r²SCAN with spin-orbit coupling run on rhombohedral H₄OGe₂Br₂ (space group R3m) finished: r2SCAN overall share of conduction-band-edge spins along a single axis = 50 %, r2SCAN VBM valley splitting = 0.000 meV